First-principles data

According to PBEsol, tetragonal Sr$_{2}$MnAlO$_{6}$ in P4/mmm has a density of 5.439 g/cm³, a mean distance to the nearest neighbour of 2.025 Å, a lattice constant a of 3.772 Å, a lattice constant c of 7.578 Å and a mean distance from the Al site to its 6 nearest neighbours of 1.909 Å.
According to LDA, matlockite PbFCl has a density of 7.621 g/cm³, a mean distance to the nearest neighbour of 2.667 Å, a lattice constant a of 4.017 Å, a lattice constant c of 7.068 Å and a mean distance from the Pb site to its 4 nearest neighbours of 2.491 Å. In experiments on it, the density is 7.12 g/cm³ (matlockite, measured specific gravity) and a = 4.106, c = 7.23 Å (matlockite, 299 K, X-ray diffraction).
According to PBEsol, rhombohedral In$_{3}$Al$_{2}$NP$_{4}$ in R3m has a density of 4.182 g/cm³, a mean distance to the nearest neighbour of 2.344 Å, a lattice constant a of 3.911 Å, a lattice constant c of 48.22 Å and a mean distance from the P site to its 4 nearest neighbours of 2.434 Å.
At the PBEsol level, tetragonal Ge$_{4}$SnSe$_{5}$ in I4/mmm shows a density of 5.909 g/cm³, a mean distance to the nearest neighbour of 2.733 Å, a lattice constant a of 3.999 Å, a lattice constant c of 28.26 Å and a mean distance from the Ge site to its 6 nearest neighbours of 2.818 Å.
At the PBE level, HfWSiPd in Pmmm shows a density of 12.78 g/cm³, a mean distance to the nearest neighbour of 2.739 Å, a lattice constant a of 3.477 Å, a lattice constant b of 4.233 Å, a lattice constant c of 4.385 Å and a mean distance from the Pd site to its 14 nearest neighbours of 2.950 Å.
According to PBE, trigonal GaY$_{2}$N$_{3}$ in P3m1 has a density of 4.949 g/cm³, a mean distance to the nearest neighbour of 2.118 Å, a lattice constant a of 3.687 Å, a lattice constant c of 16.51 Å and a mean distance from the Y site to its 4 nearest neighbours of 2.243 Å.
According to PBE+D3(BJ), hexagonal MoNbSe$_{4}$ in P$\bar{6}$m2 has a density of 6.850 g/cm³, a mean distance to the nearest neighbour of 2.561 Å, a lattice constant a of 3.349 Å, a lattice constant c of 12.59 Å and a mean distance from the Nb site to its 6 nearest neighbours of 2.580 Å.
At the PBEsol level, trigonal V$_{6}$CN$_{2}$ in P312 shows a density of 6.138 g/cm³, a mean distance to the nearest neighbour of 1.981 Å, a lattice constant a of 4.902 Å, a lattice constant c of 4.494 Å and a mean distance from the V site to its 3 nearest neighbours of 1.988 Å.
According to r²SCAN, tetragonal NbO$_{2}$ in I4$_{1}$/amd (at a pressure of 6 GPa) has a density of 6.035 g/cm³, a mean distance to the nearest neighbour of 1.994 Å and a shortest distance from Nb to another atom of 1.994 Å. In experiments on NbO2 (I41/a) at ambient pressure, the density is 5.9 g/cm³ (single crystal, 293 K).
At the PBEsol level, Pb2TiZrO6 in I4mm shows a density of 8.093 g/cm³, a mean distance to the nearest neighbour of 2.050 Å, a lattice constant a of 5.667 Å, a lattice constant c of 8.298 Å and a mean distance from the Zr site to its 6 nearest neighbours of 2.103 Å.
At the PBEsol level, monoclinic MoTi$_{7}$N$_{8}$ in P2/m shows a density of 6.018 g/cm³, a mean distance to the nearest neighbour of 2.093 Å, a lattice constant a of 5.170 Å, a lattice constant b of 2.980 Å, a lattice constant c of 9.882 Å and a β of the conventional cell of 100.2 °.
According to PBE, cubic InPb in Pm$\bar{3}$m has a density of 9.043 g/cm³, a mean distance to the nearest neighbour of 3.374 Å, a lattice constant a of 3.896 Å and a mean distance from the In site to its 8 nearest neighbours of 3.374 Å.